1. LaBaNaBr6 in P3: GW (G0W0@r²SCAN) calculated minimum direct band gap 6.443 eV